Calculated properties

Calculations on a Ga dangling bond with As, As, O back bonds plus an extra S, near the interface of Al2O3 and cation-terminated In0.5Ga0.5As(001) (0.4 Å deep in In0.5Ga0.5As, from interface 1 at its cation-terminated top (001) face bordering Al2O3) with r²SCAN (remark: one site in one model; shallow levels aren't counted; a lower structure may be missing; the passivant also bonds to other atoms) yield a stable charge with the Fermi level at the VBM of In0.5Ga0.5As of 1 e and a stable charge with the Fermi level at the CBM of In0.5Ga0.5As of -1 e.